First-principles data

crystal	system	functional	remark	result
layer of SiO2 on top of Si3N4	interstitial Na (charge +1; 2.9 Å into the amorphous SiO2 from the interface; nearest its centre are Na at 0.0 Å, O at 2.4 Å and O at 2.5 Å) in a stack	PBEsol on HSE06 geometries	atoms' shifts narrowly missed their lab check; one small model of the interface	initial-state contribution to the defect-induced Si 2p binding-energy shift ΔEB of an individual atom 3.2 Å from the defect center (algebraically lower of 2 distinct shifts at that distance) 0.82 eV; initial-state ΔBE(Si 2p) due to the defect (single atom, higher ΔBE of 2 site types 3.2 Å from defect center) 0.89 eV; initial-state Si 2p binding energy shift due to the defect, for a single atom 3.3 Å from the defect centre 0.80 eV; initial-state O 1s binding energy shift due to the defect, for a single atom 3.3 Å from the defect centre 0.68 eV; initial-state Si 2p binding energy shift due to the defect, for a single atom 3.4 Å from the defect centre 0.82 eV; initial-state N 1s binding energy shift due to the defect, for a single atom 3.4 Å from the defect centre 0.64 eV
a-InGaZnO4 with a surface OH coverage of 6.9 per nm²	reaction [C4H9S]* + Hf(NMe2)4 → NMe2* + [C4H9S]Hf(NMe2)3 (Hf(NMe2)4 = tetrakis(dimethylamido)hafnium) at a full inhibitor layer of butanethiol (bound by BuSH + OH* → C4H9S* + H2O; 5.2 per nm²), less one molecule per cell,, A = 1.16 nm², P = 10 Pa	transition-state theory on rev-vdW-DF2//r²SCAN+rVV10	not checked against measurements; from a constrained structure, not a true saddle; one patch of a glass that a learned potential made; the slab has a lower form; with estimated vibrations	log10 of the surface reaction rate constant relative to the adsorbed state, k in s⁻¹, T = 250 °C -6.2